Simulation summary

[r2SCAN] Tc2V3(1 0 5) slab [I4/mmm, No. 139]: work function = 4.7 eV
[r2SCAN] TiGeSi(0 1 0) slab [Fdd2, No. 43]: work function = 3.8 eV
[r2SCAN] Ti6GeSi(1 1 0) slab [P-4, No. 81]: work function = 3.7 eV
[PBEsol] Ba5Ge3 [P4/ncc], (001) surface: work function = 3.0 eV
[r2SCAN+rVV10] RhEr2Si3(1 1 3) slab [Fddd, No. 70]: work function = 3.6 eV
[r2SCAN] AuAgPd(1 1 0) slab [Imm2, No. 44]: work function = 5.0 eV
[r2SCAN] InHfIr2(1 1 2) slab [I4/mmm, No. 139]: work function = 4.4 eV
[r2SCAN] Hg2Ag3Sc(1 0 1) slab [P21/m, No. 11]: work function = 4.3 eV